## RuMo2Te4 (space group P-1)
r²SCAN+rVV10 results
density: 7.57 g/cm³
decomposition energy ΔE<sub>d</sub> (compound minus competing phases): -31 meV atom⁻¹
cohesive energy (E<sub>coh</sub>): 4.46 eV/atom

## dmitryivanovite (monocalcium aluminate)
r²SCAN, Reuss's bound at 300 K results
r2SCAN Reuss-averaged bulk modulus at 300 K: 80.6 GPa

## marcasite lithium superoxide (space group Pnnm)
r²SCAN results
shear modulus of elasticity: 38 GPa
elastic modulus: 93 GPa

## LiNbO3 (space group Pca21)
r²SCAN results
net magnetic moment μ: 0.00 Bohr magnetons per atom

## Cu3Mn3O8 (space group P43212)
r²SCAN+U results
maximum magnetic moment on an individual atom: 2.80 μB
magnetisation μ<sub>0M</sub>: 0.65 T
FM stabilisation energy against the most favourable competing order: -24 meV per magnetic atom

## ramsdellite TiO2 (space group Pnma), (210) surface
r²SCAN results
E<sub>surf</sub>: 0.72 J m⁻²
experiment: TiO2 (rutile, P42/mnm): mean surface energy = 2.2 J/m² (calorimetry)

## CrZr<sub>6</sub>I<sub>12</sub> (chromium zirconium iodide) (space group R-3)
r²SCAN results
density: 5.18 g/cm³
decomposition energy ΔE<sub>d</sub> (compound minus competing phases): -19 meV atom⁻¹
cohesive energy (E<sub>coh</sub>): 3.78 eV/atom

## SrSnSe<sub>2</sub> (strontium tin selenide) (space group R-3m)
r²SCAN+rVV10 results
density: 5.20 g/cm³
decomposition energy ΔE<sub>d</sub> (compound minus competing phases): 75 meV atom⁻¹
cohesive energy (E<sub>coh</sub>): 4.06 eV/atom

## SrC<sub>6</sub>Br (space group P-6m2)
r²SCAN results
ΔE<sub>f</sub>: -0.47 eV/atom

## Ag<sub>2</sub>PdO<sub>3</sub> (silver palladium oxide) (space group R3c)
r²SCAN results
density: 7.67 g/cm³
decomposition energy ΔE<sub>d</sub> (compound minus competing phases): 28 meV atom⁻¹
cohesive energy (E<sub>coh</sub>): 3.36 eV/atom

## Sc<sub>4</sub>As<sub>3</sub>Se (space group Cmmm)
r²SCAN results
mean atomic volume: 20.4 A^3/atom

## Ca<sub>16</sub>Zr<sub>6</sub>TiSn<sub>9</sub>N<sub>32</sub> (space group C2/m)
r²SCAN results
theoretical E<sub>gap</sub>: 1.47 eV

## ordered Sn<sub>0.5</sub>Ge<sub>0.5</sub>Te (space group P2/m)
r²SCAN results
density: 5.62 g/cm³
decomposition energy ΔE<sub>d</sub> (compound minus competing phases): 12 meV atom⁻¹
cohesive energy (E<sub>coh</sub>): 3.07 eV/atom

## (ClF<sub>2</sub>)(PF<sub>6</sub>) (space group P-1), (140)-oriented surface
r²SCAN+rVV10 results
E<sub>surf</sub>: 0.16 J m⁻²

## AgCuO3 (space group Cc)
r²SCAN results
theoretical minimum vertical gap between the valence and conduction bands: 0.57 eV

## LaAlF<sub>6</sub> (lanthanum aluminum fluoride) (space group R-3m)
r²SCAN results
net magnetic moment μ: 0.00 Bohr magnetons per atom

## Zn10Ni3O16 (space group Pmn21)
r²SCAN+U results
theoretical E<sub>gap</sub>: 0.44 eV

## CaTi<sub>2</sub>O<sub>4</sub> (calcium titanium oxide) (space group Cmcm)
r²SCAN+U results
shear modulus of elasticity: 98 GPa
elastic modulus: 247 GPa

## InTaO3 (space group R3m)
r²SCANh results
remark: without LO-TO splitting
highest Γ-point phonon frequency: 550 cm^-1

## V<sub>2</sub>Be<sub>3</sub>Si (vanadium beryllium silicide) (space group P6<sub>3</sub>/mmc)
r²SCAN results
density: 4.30 g/cm³
decomposition energy ΔE<sub>d</sub> (compound minus competing phases): -113 meV atom⁻¹
cohesive energy (E<sub>coh</sub>): 4.70 eV/atom
density of states at the Fermi energy: 0.23 per eV per atom

## KSnSb (space group P63mc), temperature: 300
r²SCAN results
r2SCAN-BTE phonon thermal conductivity at 300 K, maximised over all directions: 2.68 W/m·K
direction-averaged phonon thermal conductivity of the isotopically pure crystal at 300 K from the Boltzmann transport equation with r2SCAN: 2.26 W/m·K
fractional four-phonon contribution to the inverse lifetime of heat-carrying phonons at 300 K from Boltzmann transport theory at the r2SCAN level: 17.0 %
thermal-conductivity-weighted median phonon mean free path at 300 K from r2SCAN BTE calculations: 33.6 nm
phononic thermal conductivity κ<sub>ph</sub> parallel to the crystallographic a axis at 300 K from the BTE at the r2SCAN level: 2.68 W/m·K
lattice contribution to the thermal conductivity along b at 300 K (Boltzmann transport, r2SCAN meta-GGA): 2.68 W/m·K

## Nb<sub>2</sub>Mo<sub>2</sub>C<sub>3</sub> (niobium molybdenum carbide) (space group C2/c)
r²SCAN results
ΔE<sub>f</sub>: -0.37 eV/atom

## AlSi<sub>2</sub>ON<sub>3</sub> (space group P6<sub>3</sub>/m)
HSEsol results
mean atomic volume: 10.6 A^3/atom

## SrLaO<sub>2</sub>(O<sub>2</sub>) (space group Cm)
r²SCAN results
shear modulus of elasticity: 27 GPa
elastic modulus: 71 GPa